When SrV2O5 (Cccm) is calculated with a test of r²SCAN+U's magnetic order (no splitting calculated) (remark: not an altermagnet), the mean altermagnetic splitting in HSE06 is 0.000 eV.
When Bi₂ZnZrO₆ (Pc, #7) is calculated with r²SCAN+rVV10, the density is 8.17 g/cm³, the energy above competing phases is 50 meV/atom and the cohesive energy is 5.08 eV/atom.